DFT results

Crystal  Space group  System  Theory  Result
rhombohedral Pb2 Se1 Te1  R-3m  point defect Cd_Pb, site fraction 1/14  DFT-PBEsol  a-axis length 4.414 angstrom; lattice parameter c 21.59 angstrom; doped-site bond distance d_avg, averaged over the 6 nearest neighbours 2.978 angstrom; volumetric strain based on volume per atom -1.433 %
beta-InSe  -  2D form, 2-layer slab  PBE+D3(BJ)  IP 5.67 eV
monoclinic Cu2 Ge1 Se3  Cc  (010) slab, 17.9 Å thick  DFT (r2SCAN)  E_surf 0.42 J/m^2
CuPt-type InGaP2  -  -  DFT-PBE  arithmetic mean of the Voigt and Reuss shear moduli 38.32 GPa; VRH-averaged elastic modulus E 96.27 GPa; elastic modulus C11 120.7 GPa; elastic modulus C12 39.15 GPa; elastic modulus C13 34.02 GPa; elastic modulus C33 137.1 GPa